Simulation summary

- PdSeS (P2₁2₁2₁, orthorhombic), scheme: MBD-FI, parts: layers: HSE06+TS interlayer binding energy at the HSE06+TS level 17.1 meV/Å²